## rhombohedral C12H12CrO6 (space group R3), P = 1.5 GPa
PBEsol+DMFT results
largest screened d-shell local moment in the paramagnetic phase: 0.050 μ_B
largest instantaneous d-shell magnetic moment: 1.675 μ_B

## tetragonal Fe4MnV5 (space group P4/mmm), ε_biax = +3% in the (001) plane
PBEsol+DMFT results
largest screened d-shell local moment in the paramagnetic phase: 0.666 μ_B
largest instantaneous d-shell magnetic moment: 1.881 μ_B
quasi-particle mass in units of the bare band mass: 1.713

## tetragonal Zn3CoTi8 (space group P4/mmm), +3% shear deformation between [110] and [001]
PBEsol+DMFT results
largest screened d-shell local moment in the paramagnetic phase: 0.310 μ_B
largest instantaneous d-shell magnetic moment: 1.699 μ_B
quasi-particle mass in units of the bare band mass: 1.237

## LaNi2Sb2 (space group I4/mmm)
PBEsol+DMFT results
largest screened d-shell local moment in the paramagnetic phase: 0.018 μ_B
largest instantaneous d-shell magnetic moment: 0.921 μ_B
quasi-particle mass in units of the bare band mass: 1.161

## Mn2CoPt2Cu3 (space group Amm2)
PBEsol+DMFT results
largest screened d-shell local moment in the paramagnetic phase: 3.864 μ_B
largest instantaneous d-shell magnetic moment: 3.968 μ_B

## triclinic Ni5Au2Rh4 (space group P-1)
PBEsol+DMFT results
largest screened d-shell local moment in the paramagnetic phase: 0.323 μ_B
largest instantaneous d-shell magnetic moment: 1.275 μ_B
quasi-particle mass in units of the bare band mass: 1.765

## orthorhombic In5Ti3 (space group Pmmm)
PBEsol+DMFT results
largest screened d-shell local moment in the paramagnetic phase: 0.358 μ_B
largest instantaneous d-shell magnetic moment: 1.691 μ_B
quasi-particle mass in units of the bare band mass: 1.273

## ScMnAl (space group Imma)
PBEsol+DMFT results
largest screened d-shell local moment in the paramagnetic phase: 1.565 μ_B
largest instantaneous d-shell magnetic moment: 2.516 μ_B
quasi-particle mass in units of the bare band mass: 2.363